First-principles data

| Crystal | Space group | System | Method | Result |
|---|---|---|---|---|
| PtNiSi2 | Pm | -1.6% biaxial strain in the (001) plane | LAK | DOS within ~0.4 eV of EF 0.285 states/eV per atom |
| ordered Y2SiSe0.5S0.5 | R3m | - | SevenNet-0 (machine-learned potential) | G_VRH 22.69 GPa; E_VRH 60.48 GPa; elastic stiffness constant C11 77.40 GPa; elastic stiffness constant C12 39.79 GPa; elastic stiffness constant C13 54.54 GPa; elastic stiffness constant C33 107.2 GPa |
| Ta4RhSi | I422 | - | r2SCAN | bulk modulus K 232 GPa |
| Mn2Ga2S5 | P63/mmc | on the lattice of Co2Ga2S5 | rev-vdW-DF2 | total magnetic moment per atom 0.84 μB per atom |
| L12 TiPd3 | - | +2.4% biaxial strain in the (111) plane | PBEsol | min. optical phonon freq. at Γ (imag. as negative) 118.1 cm-1 |
| MoNi2Ga | P4/mmm | - | LDA | DOS within ~0.2 eV of EF 0.782 states/eV per atom; mean Fermi velocity ⟨vF⟩ 3.900 10⁵ m/s |
| CuSi | F-43m | - | LDA | ΔHf 0.67 eV atom⁻¹ |
| Ni2Cu3Au3 | P2/m | on the lattice of Pt2Cu3Au3 | vdW-DF-cx | DOS within ~0.2 eV of EF 0.685 states/eV per atom; spin polarization near EF -29.80 %; maximum site-projected spin moment 0.316 Bohr magnetons |
| C6H2B2Cl2Se4 | P-1 | - | rev-vdW-DF2 | atomic volume 19.2 Å^3/atom |
| C7H9N | Fdd2 | at 1.5 GPa | DD-r2SCANH | calculated Eg^dir 6.932 eV |
| Cu3PSe4 | Pmn21 | - | PET-OMAD-S (machine-learned potential) | G_VRH 29.07 GPa; E_VRH 77.08 GPa; VRH Poisson's ratio 0.326; longitudinal wave velocity of the polycrystalline aggregate 4.482 km s⁻¹; transverse acoustic velocity vT in polycrystalline form 2.279 km s⁻¹; θD from elastic constants 280.4 K |
| CsRb2Ag3BiSb | R3m | - | PET-OMat-S (machine-learned potential) | ΔHf -0.31 eV atom⁻¹ |